Task: estimate the PBEsol+DMFT result for CuHgF5 in P-1.
Answer: maximum long-time d-shell magnetic moment in the paramagnetic phase 1.836 μB and max. d-shell μ_inst 1.875 μB

Q: What does PBEsol give for the (010) surface of Cu2GeHgS3Se in Cm, No. 8 (7.8 Å thick layer)?
A: The electron affinity is 4.5 eV.

Task: estimate the WC result for B2Os3Zr in P6/mmm, No. 191.
Answer: N(E) within ~0.4 eV of E_F 0.610 states/eV per atom

Task: estimate the PBEsol result for manganese replacing cobalt (Mn(Co)) in CoCu7 in P4/mmm, No. 123 (1/4 substitution).
Answer: N(E) within ~0.4 eV of E_F 0.637 states/eV per atom, spin polarisation in the vicinity of the Fermi level -49.82 %, total spin moment per cell 7.107 μB and largest on-site spin moment 3.580 μB

Task: estimate the r2SCAN result for a neutral scandium-on-zirconium antisite (Sc(Zr)) in MgScZr in P4/nmm, No. 129 (24-atom cell, chemical potentials of the pure elements).
Answer: energy of formation 0.0 eV

Task: estimate the GFN1-xTB (tight binding) result for a neutral Se vacancy (site 2 of 5) in a sheet of NbMo4SSe9 (30-atom cell).
Answer: N(E) within ~0.4 eV of E_F 0.502 states/eV per atom

Task: estimate the HISS result for B6CaW2 in Immm, No. 71.
Answer: N(E) within ~0.4 eV of E_F 0.224 states/eV per atom

Q: What does PET-MAD-S 1.6 (machine-learned potential) give for O6PbRaTe in P312, No. 149?
A: The atomic volume is 17 Å³ per atom.

Task: estimate the r2SCAN result for a neutral aluminum vacancy defect (Vac(Al)) (site 1 of 3) in Ag3Al4AuSr2 in P-4m2, No. 115 (30-atom supercell).
Answer: N(E) within ~0.4 eV of E_F 0.476 states/eV per atom

Task: estimate the r2SCAN result for the (010) surface of CaYO4 in Cm (3.7 Å film).
Answer: N(E) within ~0.2 eV of E_F 1.184 states/eV per atom

Q: What does PBEsol give for Al6Cu3Fe6Mn in C2, No. 5?
A: The mean interatomic distance between manganese and its 14 nearest neighbouring atoms is 2.627 angstrom and the mean interatomic distance between copper and its 14 nearest neighbouring atoms is 2.633 angstrom.

Q: What does r2SCAN give for Cd2MgSSe2 in Immm, No. 71 (remark: doubtful)?
A: The m_e* is 0.24 mₑ.

Q: What does PBEsol give for gallium replacing germanium (Ga(Ge)) in potassium germanium chloride in P21/m, No. 11 (1/6 substitution)?
A: The energy of substitution is 0.3 eV.

Task: estimate the PET-OMAD-S (machine-learned potential) result for a neutral aluminum vacancy defect (Vac(Al)) (site 2 of 3) in Al4Ba2Ga3Zn in P-4m2, No. 115 (30-atom cell, chemical potentials of the pure elements).
Answer: energy of formation 1.0 eV

Q: What does r2SCAN give for arsenic replacing phosphorus (As(P)) in chalcopyrite magnesium germanium phosphide (1/16 substitution)?
A: The energy of substitution is 0.1 eV.

Q: What does PBEsol give for the (100) surface of Hf8Sn in I4/mmm, No. 139 (9.5 Å thick layer)?
A: The average nearest-neighbor distance is 3.010 angstrom, the vertical distance between the film's topmost and bottommost nuclei is 7.644 angstrom and the smallest interatomic separation is 2.952 angstrom.

Q: What does PBEsol give for the (11-20) surface of AlFeMnMoV in R3m, No. 160 (6.1 Å thick layer)?
A: The work function φ is 4.9 eV.

Q: What does r2SCAN give for Re substituting for Ta in L12 TaCo3 in Pm-3m (1 in 8)?
A: The energy of substitution is 1.1 eV.

Task: estimate the B3LYP result for ordered Na0.75Li0.25N3 in C2/m, No. 12 (remark: doubtful: it includes the strain energy of another functional's geometry).
Answer: LiN3–NaN3 mixing energy (C2/m endmembers as reference) 9.919 meV per atom

Q: What does LDA give for chlorine replacing selenium (Cl(Se)) (site 1 of 2) in Cu2HgSSe3Sn in Cm, No. 8 (1/12 substitution) (remark: doubtful: it includes the strain energy of another functional's geometry)?
A: The energy of substitution is 0.0 eV.

Task: estimate the r2SCAN result for the (11-20) surface of B2Ga3P3Sb2 in R3m, No. 160 (7.5 Å thick layer).
Answer: electron affinity 4.2 eV

Task: estimate the r2SCAN+D3(BJ) result for a 2D sheet of C12Ca in P6/mmm, No. 191 (3-layer slab).
Answer: energy of cleavage 0.4 J m⁻²

Task: estimate the r2SCAN+SOC result for the (110) surface of HNZr in F-43m, No. 216 (5.3 Å thick layer).
Answer: electron affinity 3.3 eV

Task: estimate the HISS result for the (001) surface of Ru12W in Im-3, No. 204 (10.7 Å thick layer).
Answer: N(E) within ~0.2 eV of E_F 0.761 states/eV per atom

Task: estimate the PET-OMAD-S (machine-learned potential) result for the (001) surface of monoclinic germanium dioxide (9.6 Å thick layer).
Answer: E_surf 1.3 J m⁻²

Q: What does r2SCAN give for cadmium replacing indium (Cd(In)) in InRu2Ta in P4/mmm, No. 123 (1/8 substitution)?
A: The calculated E_LUMO − E_HOMO is 0.000 eV.

Q: What does optB88-vdW give for a neutral fluorine vacancy defect (Vac(F)) in a sheet of zirconium tetrafluoride (40-atom supercell)?
A: The electron affinity is 3.9 eV.

Task: estimate the r2SCAN result for a film, in (0001) orientation, of Au4Nb (around 12 Å thick, {111} surface in the parent cubic setting).
Answer: work function φ 5.0 eV

Task: estimate the HSE06 result for As4Hf2Ni4Zr in I-42m, No. 121.
Answer: calculated band-gap energy 0.8 eV

Task: estimate the HSE06 result for the (010) surface of double perovskite Ca2FeOsO6 in P21/c (8.3 Å film) (remark: doubtful).
Answer: magnetic moment per atom 0.7 μB/atom

Q: What does r2SCAN give for HfN4Ti2Zr in P4/mmm, No. 123?
A: The a-axis length is 3.126 angstrom and the unit cell dimension c is 8.840 angstrom.

Task: estimate the SOGGA result for Hg6SSe4Te in Cm, No. 8.
Answer: E_form -0.2 eV/atom